Compound & Space group & Case & Method & Remark & Result \\
\hline
Zn₈Ti₃Zr & P3m1 & neutral Ti vacancy (VTi) (next to 3 Ti, 12 Zn and 1 Zr), 36-atom simulation cell & r2SCAN & - & DOS near E_F (about ±0.4 eV) 0.478 states/eV per atom; spin polarization near E_F -3.22 %; net spin magnetisation per cell 13.9 μ_B; maximum local spin moment 1.371 μ_B \\
ZrHfCS & P-6m2 & neutral interstitial C (Cᵢ), 32-atom simulation cell & MS-PBEl & - & DOS near E_F (about ±0.4 eV) 0.248 states/eV per atom \\
ZnAu₃Y₄ & P4/mmm & neutral Au vacancy (VAu) (8-fold site), 32-atom simulation cell & LDA & doubtful & DOS near E_F (about ±0.4 eV) 0.751 states/eV per atom \\
IrGe₄ & P3₁21 & Ge-site Mn (MnGe) (site 1 of 3), substituted fraction x = 1/24 & r2SCAN+rVV10 & - & DOS near E_F (about ±0.4 eV) 0.241 states/eV per atom; spin polarization near E_F 5.27 %; net spin magnetisation per cell 4.082 μ_B; maximum local spin moment 4.098 μ_B \\
In₈Mg₃Ca₃ & C2/m & - & r2SCAN+SOC & - & DOS near E_F (about ±0.4 eV) 0.323 states/eV per atom \\
Ga₅Zn₂Ti₅ & C2/m & Ti-site Ta (TaTi) (next to 6 Ga, 2 Ti and 4 Zn), with 10% tantalum & r2SCAN+SOC & - & DOS near E_F (about ±0.4 eV) 0.526 states/eV per atom \\
anti-rutile Ti₂N & - & Ti-site Hf (HfTi), with 25% hafnium & r2SCAN+SOC & - & DOS near E_F (about ±0.4 eV) 0.461 states/eV per atom \\
IrCoGe4 & P4/mmm & - & PBEsol & - & DOS near E_F (about ±0.4 eV) 0.438 states/eV per atom \\